trigonal Cl6CuHoSn [P3]
functional: DFT-HSE06
remark: 4f levels left out
calculated band gap: 4.3 eV

orthorhombic CdIn2SnTe4 [I222]
functional: DFT-HSE06
calculated band gap: 0.0 eV